Simulation summary

| compound | space group | case | functional | remark | result |
|---|---|---|---|---|---|
| Pd5Zn2Al intermetallic | I4/mmm | (100) surface plane, 4.0 Å thick film | HSE | doubtful: it includes the strain energy of another functional's geometry | surface formation energy 1.32 J/m^2 |
| orthorhombic La2CuO4 | - | point defect P(O) (6-fold site), 1 out of 16 | r²SCAN | - | lattice parameter along the a axis 5.106 Å; unit-cell parameter b 13.41 Å; lattice parameter c 5.986 Å; ⟨d⟩ from the doped site to its 2 NNs 1.960 Å; ΔV_atom/V_atom 7.508 % |
| FrTl2Cl3 (francium thallium chloride) | I4/mmm | (100) surface plane, 9.4 Å thick film | r²SCAN | - | surface formation energy 0.14 J/m^2 |
| VSn2 intermetallic | P6422 | (11-20) surface plane, 11.3 Å thick film | HSE | - | density of states N(E) averaged over approximately EF ± 0.2 eV 0.328 states/eV per atom; spin polarisation of the electronic states near the Fermi level -52.76 %; largest atomic spin magnetic moment 2.684 Bohr magnetons |
| NbW8 intermetallic | I4/mmm | (100) surface plane, 4.8 Å thick film | HSE | - | calculated band gap 0.00 eV |
| Ti5O2 | C2/c | (001) surface, 8.0 Å film | GGA-PBEsol | - | work function 3.11 eV |
| PdAg2GaF6 | P-1 | neutral Pd-on-Ag antisite, 30-atom cell | rev-vdW-DF2 | doubtful: the average over energy may be far from the value at the Fermi level itself, and can even change the other way | density of states N(E) averaged over approximately EF ± 0.4 eV 0.444 states/eV per atom |
| Hf2AgAuCu8 intermetallic | P-4m2 | - | GAM | - | density of states N(E) averaged over approximately EF ± 0.4 eV 0.410 states/eV per atom |